DFT results

- otherwise H-passivated Si(001)-2×1 surface, reaction Si2H6(g) → Si2H5* + H* (dissociative adsorption) at neighbouring atoms of two dimers in one row (bare Si and bare Si), periodic surface cell, 2.36 nm²: r2SCAN+rVV10 length of the new Si-Si bond in the product 2.35 Å, length of the new H-Si bond in the product 1.49 Å